First-principles data

| crystal | space group | system | functional | remark | result |
|---|---|---|---|---|---|
| ScHfZr6 | P-6m2 | substitutional Mo on the Zr site (Mo_Zr) (site 1 of 2), on 1 of 18 sublattice sites | r²SCAN | - | density of states N(E) averaged over approximately E_F ± 0.4 eV 0.928 states/eV per atom |
| NbW2MoS8 | P1 | - | GGA-PBEsol | - | density of states N(E) averaged over approximately E_F ± 0.4 eV 0.281 states/eV per atom |
| LaCu2Al3 | P6/mmm | neutral vacant La site (Va_La), supercell size: 72 atoms, reference: pure elements | GGA-PBEsol | doubtful | defect formation energy 4.2 eV |
| La5Y3S8 | R-3m | substitutional P on the S site (P_S) (next to 3 La and 3 Y), dopant: P, 12.5% | HLE17 | - | calculated widest gap in the density of states around E_F 1.199 eV; calculated highest occupied to lowest unoccupied eigenvalue gap 0.000 eV |
| ZrGeSeTe3 | Cmc2_1 | - | r2SCAN+D3(BJ)-ATM | - | effective mass of electrons 0.46 m₀ |
| ZrIrP | P31m | Ru substituting for Ir, 1 in 9 | HSE | - | density of states N(E) averaged over approximately E_F ± 0.4 eV 0.338 states/eV per atom |
| ordered TaWS0.5Se3.5 | P3m1 | neutral vacant W site (Va_W) (next to 6 Se), supercell size: 48 atoms, reference: pure elements | LDA | doubtful: it includes the strain energy of another functional's geometry | defect formation energy 4.8 eV |
| Na2CN2 | C2/m | (010) surface, 19.8 Å film | HISS | - | calculated lowest direct band-gap energy E_dir 4.511 eV |
| Ag2SnSe3 | Fdd2 | (010) face, thickness t = 6.4 Å | MS0 | - | EA 5.1 eV |
| WCoNi2 | I4/mmm | (100) face, thickness t = 5.2 Å | HSE | - | DOS spin polarization near E_F -8.62 %; maximum local spin moment 1.983 μB |
| ordered Mg0.25Hg0.25Zn0.5Se0.5S0.5 | Cm | - | r2SCANh+SOC | - | mixing energy relative to MgHgZn2Se4 and MgHgZn2S4 in the Cm structure -0.402 meV per atom |
| BaScB2O6 | R-3 | neutral vacant Ba site (Va_Ba), supercell size: 40 atoms, reference: pure elements | SevenNet-0 (machine-learned potential) | - | defect formation energy 9.6 eV |